Simulation summary

Compound	Symmetry	Case	Functional	Remark	Isotope shift of the harmonic wavenumber (¹⁵N in place of ¹⁴N at the defect's N) [cm-1]
cubic yttrium oxide	Ia-3	Al-on-Y substitution complexed with a N-on-O substitution (AlY–NO), charge +3, C1 symmetry, local vibrational mode: the 5th highest of 6	r2SCAN	its lab check passed, but had no case like this	-8.4